DFT results

With r²SCAN, we obtain for polar Pca2₁ Hf₀.₅Zr₀.₅O₂ with cation-site fractions of 6.25% Y and 6.25% Ta (σ = 0, one Hf₁₄Zr₁₄Y₂Ta₂O₆₄ SQS supercell, coherent polarization reversal with polar/spacer layer exchange) (remark: the same calculation in r2SCAN+rVV10 missed its lab check; another path to the same state is lower; real films switch at far lower fields) an intrinsic coercive field from the maximum slope of the switching path, forward of 11.2 MV/cm and an intrinsic coercive field from the maximum slope of the switching path, backward of 11.7 MV/cm. With r²SCAN, we obtain for the Σ3 (11-1)/(-1-15)[1-10] asymmetric tilt grain boundary in rock-salt HfN (remark: not checked against measurements) an ideal work of separation referenced to relaxed pristine surfaces of 3.00 J m-2 and an ideal brittle fracture energy of the perfect lattice on the GB planes of 4.60 J m-2.